Computed values

| compound | method | remark | thermochemical threshold at 0 K [eV] |
|---|---|---|---|
| the gas-phase dissociative electron attachment e⁻ + Hf(NMe2)(OMe) → Hf(OMe) + NMe2⁻ | B2GP-PLYP-D3(BJ)//ωB97X-D3(BJ) | not checked against measurements | 3.53 |